First-principles data

ScGaAl2O6 (No. 146), under biaxial strain of +3% in the (0001) plane by PBE (remark: without LO-TO splitting) => highest Γ-point phonon frequency 637 cm⁻¹
LaYV2O6 (No. 164) by SevenNet-l3i5 (machine-learned potential) => atomic volume 14.0 A^3/atom